DFT results

Within r2SCAN, an O atom (bonded to 3 Ga; 3.62 Å from the defect) at an O vacancy (charge +2; the missing O was bonded to 3 Ga; nearest metals Ga at 1.8 Å, Ga at 1.8 Å, Ga at 2.3 Å, Zn at 3.3 Å and Zn at 3.4 Å) in amorphous Ga-Zn-O with Ga:Zn = 1:1 (remark: such values missed their lab check; a learned potential made the glass; includes a lasting rearrangement of the glass) is found to have an electric quadrupole coupling constant C_Q of the O-17 nucleus of 5.86 MHz and an electric-field-gradient (EFG) asymmetry η of 0.32.
An O atom (bonded to 3 In; 2.64 Å from the defect) at interstitial H (charge +1; as a hydroxyl; nearest metals Ga at 2.5 Å, In at 2.6 Å, In at 2.9 Å, In at 3.0 Å and In at 3.1 Å) in amorphous In-Ga-O with In:Ga = 3:1 was studied in r2SCAN (remark: such values missed their lab check; a learned potential made the glass), where its electric quadrupole coupling constant C_Q of the O-17 nucleus equals 6.44 MHz and its electric-field-gradient (EFG) asymmetry η equals 0.36.